Simulation summary

crystal  symmetry  lab value  theory  remark  bulk over shear modulus  longitudinal sound speed [km/s]  transverse sound speed [km/s]  mean sound speed [km/s]  Debye temperature [K]  minimum lattice thermal conductivity [W/(m K)]
Y11Nb3O24  P1, No. 1  -  r²SCAN  -  2.08  6.90  3.73  4.17  522  1.4
VMo4Ir5  P4/mmm, No. 123  -  r²SCAN  metallic, and in good metals electrons carry most of the heat  1.82  5.95  3.35  3.73  455  1.2
La2Zn5Al3  Ibam, No. 72  -  r²SCAN  metallic, and in good metals electrons carry most of the heat  1.55  5.01  2.95  3.27  360  0.83
CaLa9Sn2  P4/mmm, No. 123  -  r²SCAN  metallic, and in good metals electrons carry most of the heat  1.76  2.99  1.70  1.89  173  0.34
TlP5  Pmc21, No. 26  -  r²SCAN  -  1.65  3.20  1.85  2.05  213  0.46
Zr5O2N5  Cm, No. 8  -  r²SCAN  metallic, and in good metals electrons carry most of the heat  1.91  7.89  4.38  4.88  635  1.8
MgTi2O4  P1, No. 1  -  r2SCAN+U  -  2.92  7.88  3.82  4.29  572  1.7
La2NiPdAs2  P-6m2, No. 187  -  r²SCAN  metallic, and in good metals electrons carry most of the heat  2.44  4.52  2.33  2.61  279  0.66
SnSe  P21/m  SnSe (Pnma): longitudinal speed of sound = 2730 m/s, or 2.73 km/s (ultrasonic pulse echo), transverse speed of sound = 1250 m/s (ultrasonic pulse echo); SnSe (phase not stated): Debye temperature = 210 K (80 K)  r2SCAN+rVV10  -  1.69  2.99  1.72  1.91  190  0.40
Ba2GaSn3  Cm, No. 8  -  r²SCAN  metallic, and in good metals electrons carry most of the heat  1.48  3.54  2.11  2.34  215  0.41
BaCaMgBi2  Cmc21, No. 36  -  r2SCAN+rVV10  -  1.50  3.31  1.96  2.18  199  0.38
Ag2SnSbTe4  P2/m, No. 10  -  r2SCAN+rVV10  metallic, and in good metals electrons carry most of the heat  2.38  3.54  1.84  2.06  203  0.44
Sr3Sb2O  Cmcm, No. 63  -  r2SCAN+rVV10  metallic, and in good metals electrons carry most of the heat  1.69  3.89  2.24  2.49  240  0.49
alpha-CsCl  Pm-3m, No. 221  longitudinal speed of sound = 2.82 km/s (CsCl type, 286 K, Hill average from single-crystal constants, ultrasonic pulse), transverse speed of sound = 1.594 km/s (CsCl type, 286 K, Hill average from single-crystal constants, ultrasonic pulse), Debye temperature = 159 K (CsCl structure, 298 K, from elastic constants, from room-temperature elastic constants)  r2SCAN+rVV10  -  1.64  3.06  1.77  1.97  181  0.35
La3ScAl8  R3m  -  r²SCAN  metallic, and in good metals electrons carry most of the heat  1.57  5.58  3.28  3.63  390  0.88
CaLa3Y3Se8  R-3m, No. 166  -  r2SCAN+rVV10  metallic, and in good metals electrons carry most of the heat  1.80  4.67  2.64  2.93  290  0.61